HSE06-D3(BJ)//r2SCAN+rVV10 gives the reaction Pb(py)* + 2 F* → Pb vacancy + PbF2(py)(g) (py = pyridine) at a top Pb atom (originally bonded to 7 F) on (111)-oriented β-PbF2 surface (1.35 nm² cell) (remark: not checked against measurements; the vacancy's form may be peculiar to r2SCAN+rVV10) a desorption energy of the etching product of 2.94 eV.
rev-vdW-DF2//r2SCAN+rVV10 predicts that the reaction Al(Me2amd)2* + F* → Al vacancy + AlF(Me2amd)2(g) (Me2amd = N,N'-dimethylacetamidinate) at a top Al atom (originally bonded to 6 F) on alpha-AlF3 (01-12), 6-fold coordinated site (1.92 nm² cell) (remark: not checked against measurements; a state may be metastable) has a desorption energy of the etching product of 4.16 eV.
r2SCAN+rVV10 gives the reaction Sn(NMe2)4* → Sn vacancy + Sn(NMe2)4(g) at a top Sn atom (originally bonded to 6 F) on SnF4 (001) (1.65 nm² cell) (remark: not checked against measurements; a state may be metastable) a desorption energy of the etching product of 4.65 eV.
rev-vdW-DF2//r2SCAN+rVV10 gives the reaction Al(OCH3)3* + 3 H* (on O) → Al vacancy holding 3 H + Al(OCH3)3(g) at a top Al atom (originally bonded to 3 O) on clean (0001)-oriented α-Al2O3 slab (1.37 nm² cell) (remark: not checked against measurements) a desorption energy of the etching product of 6.69 eV.
HSE06-D3(BJ)//r2SCAN+rVV10 predicts that the reaction Sr(PMe3)* + 2 F* → Sr vacancy + SrF2(PMe3)(g) at a top Sr atom (originally bonded to 7 F) on SrF2 (111) (1.29 nm² cell) (remark: not checked against measurements) has a desorption energy of the etching product of 6.56 eV.
ωB97M-V//r2SCAN+rVV10 gives the reaction La(en)* + 3 Cl* → La vacancy + LaCl3(en)(g) (en = ethylenediamine) at a top La atom (originally bonded to 8 Cl) on LaCl3 (10-10) (1.96 nm² cell) (remark: not checked against measurements) a desorption energy of the etching product of 5.18 eV.
rev-vdW-DF2//r2SCAN+rVV10 predicts that the reaction Hf(CH3COO)4* → Hf vacancy + Hf(CH3COO)4(g) at a top Hf atom (originally bonded to 4 O and 3 Cl) on HfO2(-111) (monoclinic, chlorinated surface, 9.2 Cl/nm²) (1.31 nm² cell) (remark: not checked against measurements; includes the strain of a crowded layer; may include a rearrangement of the surface) has a desorption energy of the etching product of 3.07 eV.
RPBE//r2SCAN+rVV10 gives the reaction ZrCl4* → Zr vacancy + ZrCl4(g) at a top Zr atom (originally bonded to 6 F; already out on the surface, 6.4 Å from its lattice site) on fluorinated (-111) surface of monoclinic ZrO2 with 18.0 F atoms per nm² (in a rebuilt form of the surface, 1.33 nm² cell) (remark: not checked against measurements; a state may be metastable; the surface has many rebuilt forms, and lower ones may exist; the surface is metastable, as it has a lower form) a desorption energy of the etching product of 0.01 eV.
ωB97M-V//r2SCAN+rVV10 predicts that the reaction Sn(NH3)2* + 4 F* → Sn vacancy + SnF4(NH3)2(g) at a top Sn atom (originally bonded to 5 O and 1 F) on rutile-structured SnO2(110) after surface fluorination to 9.3 F/nm² (1.29 nm² cell) (remark: not checked against measurements; a state may be metastable; sensitive to the slab's thickness) has a desorption energy of the etching product of 4.08 eV.
RPBE//r2SCAN+rVV10 gives the reaction Ba(C2H5)2* → Ba vacancy + Ba(C2H5)2(g) at a top Ba atom (originally bonded to 7 F) on BaF2 (111) (1.48 nm² cell) (remark: not checked against measurements) a desorption energy of the etching product of 3.14 eV.
rev-vdW-DF2//r2SCAN+rVV10 predicts that the reaction Ga(HCOO)3* → Ga vacancy + Ga(HCOO)3(g) at a top Ga atom (originally bonded to 6 F) on sixfold-coordinated site on GaF3(01-12) (2.01 nm² cell) (remark: not checked against measurements; a state may be metastable) has a desorption energy of the etching product of 4.29 eV.
RPBE//r2SCAN+rVV10 predicts that the reaction Pd(NMe3)2* + 2 Cl* → Pd vacancy + PdCl2(NMe3)2(g) at a top Pd atom (originally bonded to 4 Cl) on (110) facet of α-PdCl2 (1.55 nm² cell) (remark: not checked against measurements; a state may be metastable) has a desorption energy of the etching product of -0.22 eV.
RPBE//r2SCAN+rVV10 gives the reaction Mg(OiPr)2* + 2 H* (on O) → Mg vacancy holding 2 H + Mg(OiPr)2(g) at a top Mg atom (originally bonded to 5 O) on adsorbate-free MgO(100) (1.41 nm² cell) (remark: not checked against measurements; a state may be metastable) a desorption energy of the etching product of 2.22 eV.
ωB97M-V//r2SCAN+rVV10 predicts that the reaction Hf(CH3)2* + 2 F* → Hf vacancy + HfF2(CH3)2(g) at a top Hf atom (originally bonded to 6 F) on HfF4 (-111) (1.78 nm² cell) (remark: not checked against measurements) has a desorption energy of the etching product of 2.79 eV.
rev-vdW-DF2//r2SCAN+rVV10 gives the reaction InCl3(THF)2* + 3 H* (on O) → In vacancy holding 3 H + InCl3(THF)2(g) at a top In atom (originally bonded to 5 O) on In2O3 (bixbyite), (111) surface, no adsorbates (1.78 nm² cell) (remark: not checked against measurements; a state may be metastable) a desorption energy of the etching product of 2.38 eV.
rev-vdW-DF2//r2SCAN+rVV10 gives the reaction Hf(NMe2)2* + 2 F* → Hf vacancy + HfF2(NMe2)2(g) at a top Hf atom (originally bonded to 6 F) on HfOF2 in amorphous form (1.39 nm² cell) (remark: not checked against measurements; one site of one small amorphous model) a desorption energy of the etching product of 2.83 eV.
HSE06-D3(BJ)//r2SCAN+rVV10 gives the reaction Y(py)* + 3 F* → Y vacancy + YF3(py)(g) (py = pyridine) at a top Y atom (originally bonded to 3 O and 3 F) on F-terminated bixbyite Y2O3(111) (3.1 F nm⁻²) (1.94 nm² cell) (remark: not checked against measurements; a state may be metastable) a desorption energy of the etching product of 7.84 eV.
rev-vdW-DF2//r2SCAN+rVV10 gives the reaction Zr(DME)* + 4 F* → ZrF4(DME)(g) (DME = 1,2-dimethoxyethane) at the added Zr atom (originally bonded to 6 F) on β-ZrF4(100) + 1 ZrF4 unit (1.54 nm² cell) (remark: not checked against measurements) a desorption energy of the etching product of 2.08 eV.
rev-vdW-DF2//r2SCAN+rVV10 predicts that the reaction Ni(TMEDA)* + 2 Cl* → NiCl2(TMEDA)(g) (TMEDA = tetramethylethylenediamine) at the added Ni atom (originally bonded to 4 Cl) on NiCl2(10-14) slab with one more NiCl2 unit (1.44 nm² cell) (remark: not checked against measurements) has a desorption energy of the etching product of 1.70 eV.
rev-vdW-DF2//r2SCAN+rVV10 gives the reaction Si(acac)4* + 4 H* (on O) → Si vacancy holding 4 H + Si(acac)4(g) at a top Si atom (originally bonded to 4 O) on amorphous SiO2 at a free-OH density of 1.4 nm⁻² (1.45 nm² cell) (remark: not checked against measurements; a state may be metastable; another Si also takes a fifth neighbour, which the equation doesn't show; one patch of a glass that a learned potential made; the site is in a strained three-membered ring; the surface is metastable, as it has a lower form) a desorption energy of the etching product of 2.44 eV.
RPBE//r2SCAN+rVV10 predicts that the reaction In(OiPr)* + 2 F* → In vacancy + InF2(OiPr)(g) at a top In atom (originally bonded to 6 F) on InF3 (01-12) (1.17 nm² cell) (remark: not checked against measurements) has a desorption energy of the etching product of 3.24 eV.
r2SCAN+rVV10 predicts that the reaction Cu(C2H5)* → Cu vacancy + Cu(C2H5)(g) at a top Cu atom (originally bonded to 3 Cl) on CuCl(110) (1.60 nm² cell) (remark: not checked against measurements; the whole slab distorted, so it may not be the real surface) has a desorption energy of the etching product of 2.66 eV.
HSE06-D3(BJ)//r2SCAN+rVV10 predicts that the reaction Ni(NMe2)2* → Ni vacancy + Ni(NMe2)2(g) at a top Ni atom (originally bonded to 5 F) on NiF2 (110) (1.20 nm² cell) (remark: not checked against measurements; its electronic state is in doubt) has a desorption energy of the etching product of 3.07 eV.
RPBE//r2SCAN+rVV10 predicts that the reaction Co(CH3CN)2* + 2 Cl* → CoCl2(CH3CN)2(g) at the added Co atom (originally bonded to 4 Cl) on CoCl2(10-14) slab with one more CoCl2 unit (1.49 nm² cell) (remark: not checked against measurements; its electronic state is in doubt) has a desorption energy of the etching product of -0.14 eV.